First-principles data

r2SCAN+SOC run on CrRuIr2 [P4/mmm], with the lattice vectors of NbRuIr2 (remark: doubtful) finished: net magnetic moment = 0.2 μB/atom
HSE06 run on CoRu5Sn6 [C2/m], -1.2% biaxial strain in the (001) plane (remark: doubtful) finished: net magnetic moment = 0.4 μB/atom
r2SCAN run on YFeIn [C2/m] finished: net magnetic moment = 0.7 μB/atom
PBEsol run on UPdAl [P-62m] finished: net magnetic moment = 0.7 μB/atom
MS-B86bl run on Co4Al3Ge [P4/mmm], at p = 10 GPa finished: net magnetic moment = 0.2 μB/atom
HSE06 run on Sr2ScRuO6 [P-1], with the lattice vectors of Sr2LaRuO6 finished: net magnetic moment = 0.3 μB/atom
PBEsol run on Mn2FePtNi2 [P4mm] finished: net magnetic moment = 1.9 μB/atom
r2SCAN+D3(BJ) run on FeNb2S6 [Cm], ordered Cm structure with 56% unlike-atom pairs finished: net magnetic moment = 0.1 μB/atom
HSE06 run on CaRuO4 [I41/amd], biaxially strained by -3% in the (001) plane finished: net magnetic moment = 0.0 μB/atom
r2SCAN run on Cr4Cu2CN [Pmm2] (remark: doubtful) finished: net magnetic moment = 0.1 μB/atom
r2SCAN run on Co3Pd [Pmmn] finished: net magnetic moment = 1.5 μB/atom
HISS run on Ni8Zn [I4/mmm] (remark: doubtful: the cell isn't fully relaxed) finished: net magnetic moment = 0.9 μB/atom